Calculated properties

r²SCAN run on Cu2In3Sn (Amm2), at 3 GPa finished: atomic volume = 19.9 Å3/atom
PET-MAD-S 1.6 (machine-learned potential) run on InGa2AlP4 (Cm) finished: atomic volume = 21.6 Å3/atom
r²SCAN run on monoclinic Mn8K2O17 (C2/m, monoclinic) finished: largest on-site spin moment = 3.010 Bohr magnetons
GGA-PBEsol run on trigonal HgMg2STe2 (P3m1, trigonal) finished: CBM effective mass = 0.09 mₑ
MACE-MPA-0 (machine-learned potential) run on monoclinic ordered In0.75Ga0.25As (Cm, monoclinic) (remark: without LO-TO splitting) finished: top zone-centre optical mode = 221 cm^-1
SCAN run on tetragonal Fe2KAs2 (I4/mmm, tetragonal) (remark: doubtful: it relaxed to a cell whose proportions differ from the given one's by over 8%) finished: atomic volume = 19.3 Å3/atom
GGA-PBEsol run on orthorhombic PbCdS2 (Pmmn, orthorhombic), with the lattice vectors of MgPbS2 (remark: without LO-TO splitting) finished: top zone-centre optical mode = 268 cm^-1
LAK run on tetragonal Al2RuWTi (I4mm, tetragonal), uniaxial [100] strain of +2% finished: DOS near EF (about ±0.2 eV) = 0.655 states/eV per atom
PBE+D3(BJ) run on Sn3MgO4 (P4mm) finished: calculated smallest direct gap = 1.234 eV
rev-vdW-DF2 run on WMoO6 (Pmn21), +2% biaxial strain in the (010) plane finished: CBM effective mass = 1.03 mₑ
SevenNet-l3i5 (machine-learned potential) run on trigonal TaZrHfN3 (P3m1, trigonal) finished: lowest Γ-point phonon frequency excluding acoustic modes (imaginary reported as negative) = 78.68 cm^-1
PBE+U run on tetragonal LaGd3B24 (P4/mmm, tetragonal) finished: largest on-site spin moment = 6.880 Bohr magnetons